DFT results

r²SCAN+rVV10 predicts that trigonal Ga₂CrSe₄ [P3̄m1] (remark: the magnetic order is undecided) has a maximum local moment m_max of 3.47 Bohr magnetons, a magnetic polarization J of 0.27 T, a modulus of the electron spin polarization P(E_F) of 71 % and an energetic preference for ferromagnetism over the lowest-lying alternative ordering of 2 meV per magnetic atom.

r²SCAN with the RPA's correction predicts that hexagonal YPt [P6₃/mmc] has an average vacancy-set energy with RPA correction of 2.05 eV.

HSE gives orthorhombic Be₄PoTe₃ [Pmn2₁] a theoretical smallest direct band-gap energy E_g,dir of 2.76 eV and a theoretical band gap with SOC of 2.16 eV.

r²SCAN predicts that Mg6Pd5HfBr36 [P321] has a volumetric mass density of 4.33 g/cm³, a decomposition energy (negative if stable) of 2 meV/atom and a cohesive energy of the solid of 2.75 eV per atom.

r²SCAN predicts that trigonal Ti₄Fe₇Si [P3̄m1] has a maximum local moment m_max of 2.59 Bohr magnetons, a magnetic polarization J of 0.82 T and a modulus of the electron spin polarization P(E_F) of 9 %.

r²SCAN predicts that tetragonal MgZnHfO₄ [P4₁22] has an atomic volume of 11.6 Å³ per atom.

r²SCAN gives a (112̄2)-oriented hexagonal Ti₅Si₃C surface [P6₃/mcm] a specific surface energy of 2.18 J/m².

HSE gives orthorhombic Li₂NH [Pnma] an atomic volume of 8.3 Å³ per atom.

r²SCAN gives Cs2TeBrClF4 [P-1] an atomic volume of 28.6 Å³ per atom.

r²SCAN predicts that Ti12CuB6C6 [P-1] (no spin) has a formation enthalpy of -0.84 eV per atom.

GGA-PBEsol predicts that a (110)-oriented orthorhombic YPd₂Si surface [Pnma] has a work function Φ of 4.07 eV.

r²SCAN gives orthorhombic FeTe [Cmme] a maximum local moment m_max of 3.10 Bohr magnetons and a magnetic polarization J of 0.00 T. Experiment gives FeTe (P4/nmm) an ordered moment of 2 μB (for Fe).